Calculated properties

Task: estimate the r²SCAN result for strontium magnesium zinc fluoride (SrMgZn2F8) in Cmmm.
Answer: electron band mass 0.54 m₀

Task: estimate the r2SCAN+rVV10 result for rubidium magnesium cadmium antimonide (RbMgCd3Sb3) in Pmm2.
Answer: electron band mass 0.21 m₀

Q: What does r2SCAN+rVV10 give for niobium(IV) oxychloride in C2?
A: The electron band mass is 1.00 m₀.

Q: What does r²SCAN give for KAtO3 in R3m?
A: The electron band mass is 0.36 m₀.